First-principles data

PBEsol predicts that PbSiGe<sub>2</sub> (P3m1) (remark: doubtful) has a density of states within about 0.4 eV of the Fermi energy of 0.133 states/eV per atom.
vdW-DF-cx gives the (010) facet of Ga<sub>2</sub>AlAs<sub>3</sub> (Imm2) (thickness t = 18.3 Å) a CBM depth below vacuum of 4.25 eV.
HSE06@PBE gives KRbZrF<sub>6</sub> (P-3m1) a theoretical electronic band gap of 9.45 eV.
PBE predicts that the neutral V<sub>In</sub> defect in InGaCdO<sub>4</sub> (R3m) (28-atom supercell) has a theoretical largest spacing between adjacent energy levels near the Fermi level of 0.948 eV and a theoretical energy gap between occupied and unoccupied states of 0.000 eV.
PBEsol gives the Bi<sub>Pb</sub> defect (site 3 of 3) in Mg<sub>3</sub>Pb<sub>3</sub>S<sub>5</sub>Se (P3m1) (site fraction 1/12) (remark: doubtful) a substitution energy E<sub>sub</sub> of 0.94 eV.
PBEsol predicts that the (100) facet of Si<sub>3</sub>CGe<sub>2</sub> (I-4m2) (thickness t = 3.6 Å) has a VBM depth below vacuum of 4.26 eV.
PW91 gives YMn₆SnSi₃Ge₂ (P6̄m2, no. 187) a density of states within about 0.4 eV of the Fermi energy of 0.561 states/eV per atom, an electron spin polarization in an energy window around E<sub>F</sub> of 9.27 % and a largest on-site spin moment of 2.019 μ_B.
r2SCAN+rVV10 gives a two-dimensional crystal of BiSbTe<sub>3</sub> (R3m) (1L) (remark: doubtful: it includes the strain energy of another functional's geometry) an energy of cleavage of 0.27 J/m2.
PBEsol predicts that the Pb<sub>Sn</sub> defect in Zr<sub>4</sub>CdSnC<sub>2</sub> (P-6m2) (site fraction 1/4) (remark: doubtful: it includes the strain energy of another functional's geometry) has a substitution energy E<sub>sub</sub> of 0.52 eV.
HSE06@PBE predicts that the (11-20) facet of PbMgSe<sub>2</sub> (R-3m) (thickness t = 6.1 Å) has a CBM depth below vacuum of 3.95 eV.
r2SCAN predicts that the neutral C<sub>N</sub> defect in Nb<sub>2</sub>CN (R-3m) (28-atom cell, chemical potentials of the pure elements) has a formation enthalpy of 1.12 eV.
LDA gives a sheet of PbSnS3 (remark: doubtful) a CBM depth below vacuum of 6.20 eV.
HSE06@PBE gives Tl2ZnGeSe4 (I-42m) a theoretical direct gap E<sub>g</sub>,dir of 0.725 eV.
WC gives the (100) facet of IrNiGeSi (Pmn2<sub>1</sub>) (thickness t = 5.3 Å) a density of states within about 0.2 eV of the Fermi energy of 0.497 states/eV per atom.
LDA predicts that the (11-20) facet of KTiSe<sub>2</sub> (R3m) (thickness t = 3.7 Å) has a largest on-site spin moment of 1.124 μ_B.
PBEsol predicts that the (110) surface of ScAlN2 (P4/mmm) (17.2 Å film) has an avg. NN distance r<sub>NN</sub> of 2.098 Å, a film thickness (nucleus to nucleus) of 15.12 Å and a minimum atomic pair distance r<sub>min</sub> of 1.976 Å.
r2SCAN predicts that the (100) facet of strontium hafnium oxide (SrHfO<sub>3</sub>) (Pnma) (thickness t = 8.7 Å) has a CBM depth below vacuum of 1.94 eV.
PBE predicts that Sn<sub>3</sub>Ge<sub>4</sub>SiC<sub>2</sub> (Cm) has a density of states within about 0.4 eV of the Fermi energy of 0.097 states/eV per atom and an enthalpy of mixing ΔH<sub>mix</sub> from the Cm end members Sn<sub>3</sub>Ge<sub>4</sub>Si<sub>3</sub> and Sn<sub>3</sub>Ge<sub>4</sub>C<sub>3</sub> of 24.01 meV per atom.
PBEsol predicts that the (001) surface of bcc Fe (Im-3m) (4.3 Å film) has a density of states within about 0.2 eV of the Fermi energy of 1.181 states/eV per atom, an electron spin polarization in an energy window around E<sub>F</sub> of -68.41 % and a largest on-site spin moment of 2.909 μ_B.
PBEsol gives the (100) facet of mercury(II) sulfate (HgSO<sub>4</sub>) (Pmn2<sub>1</sub>) (thickness t = 16.4 Å) a CBM depth below vacuum of 6.10 eV.
PBEsol gives Al2HfMoO8 (Cm) (remark: doubtful) a m<sub>h</sub>* (harmonic average over directions) of 7.705 m₀.
r2SCAN+D3(BJ) gives Sb substituting for Sn (site 4 of 4) in Sn4S7Se (Pm) (1 in 8) a lattice parameter a of 6.383 Å, a b lattice parameter of 3.692 Å, a unit-cell edge length c of 11.97 Å, an average bond length at the dopant site (6 nearest neighbors) of 2.647 Å and a relative change in volume per atom of 0.439 %.
LDA gives a two-dimensional crystal of skippenite (Bi<sub>2</sub>Se<sub>2</sub>Te) (R-3m) (2 ML) a VBM depth below vacuum of 5.72 eV.
PBE predicts that the (110) surface of Sc2PtLi (Fm-3m) (9.3 Å film) has a density of states within about 0.2 eV of the Fermi energy of 1.044 states/eV per atom.